DFT results

compound & symmetry & functional & mixing energy relative to SnO2 and GeO2 in the P42/mnm structure [meV atom⁻¹] \\
\hline
orthorhombic ordered Sn0.25Ge0.75O2 & Immm, orthorhombic & GGA-PBE & 36.42 \\